Crystal; Space group; Theory; Result
Nb5C6; P63/mcm; PET-OMat-S (machine-learned potential); "elastic constant C44 116.6 GPa; Poisson's ratio (Hill average) 0.276; longitudinal speed of sound in a polycrystal 7.762 km/s; transverse speed of sound in a polycrystal 4.319 km/s; elastic Debye temperature 622.2 K"
tetragonal YAlN2; P4/mmm; PET-MAD-S 1.6 (machine-learned potential); elastic constant C44 146.3 GPa
tetragonal Fe2Co3Ag3; P4mm; EAM (force field); elastic constant C44 80.76 GPa
trigonal Cd2ZnS3; P3m1; Stillinger-Weber (force field); "elastic constant C44 34.83 GPa; Poisson's ratio (Hill average) 0.269; longitudinal speed of sound in a polycrystal 5.225 km/s; transverse speed of sound in a polycrystal 2.936 km/s; elastic Debye temperature 342.0 K"
FeCo2PtNi4; P4mm; MACE-MPA-0 (machine-learned potential); "elastic constant C44 126.0 GPa; Poisson's ratio (Hill average) 0.298; longitudinal speed of sound in a polycrystal 5.585 km/s; transverse speed of sound in a polycrystal 2.998 km/s; elastic Debye temperature 438.5 K"
Zn6SSe5; P3m1; Stillinger-Weber (force field); "elastic constant C44 28.60 GPa; Poisson's ratio (Hill average) 0.314; longitudinal speed of sound in a polycrystal 4.610 km/s; transverse speed of sound in a polycrystal 2.402 km/s; elastic Debye temperature 284.2 K"
tetragonal TlAlSb2; P-4m2; PBEsol; "elastic constant C44 26.36 GPa; Poisson's ratio (Hill average) 0.302; longitudinal speed of sound in a polycrystal 3.419 km/s; transverse speed of sound in a polycrystal 1.822 km/s; elastic Debye temperature 189.3 K"
rhombohedral FeNi3Si4; R3; SevenNet-l3i5 (machine-learned potential); elastic constant C44 52.38 GPa
rhombohedral ordered AlP0.75As0.25; R3m; MACE-MPA-0 (machine-learned potential); "elastic constant C44 36.98 GPa; Poisson's ratio (Hill average) 0.305; Vickers hardness (empirical estimate) 6.334 GPa; longitudinal speed of sound in a polycrystal 7.459 km/s; transverse speed of sound in a polycrystal 3.950 km/s; elastic Debye temperature 474.2 K"
tetragonal CrFe2Co2Ni7; P-4m2; MEAM (force field); "elastic constant C44 99.26 GPa; Poisson's ratio (Hill average) 0.311; longitudinal speed of sound in a polycrystal 5.920 km/s; transverse speed of sound in a polycrystal 3.103 km/s; elastic Debye temperature 461.6 K"
rhombohedral TiBiFe2O6; R3; CHGNet 0.3.0 (machine-learned potential); "elastic constant C44 29.27 GPa; Poisson's ratio (Hill average) 0.360; longitudinal speed of sound in a polycrystal 4.960 km/s; transverse speed of sound in a polycrystal 2.323 km/s; elastic Debye temperature 338.7 K"
cubic MgTiAgTl; F-43m; PBE; "elastic constant C44 46.27 GPa; Poisson's ratio (Hill average) 0.320; longitudinal speed of sound in a polycrystal 3.802 km/s; transverse speed of sound in a polycrystal 1.955 km/s; elastic Debye temperature 241.5 K"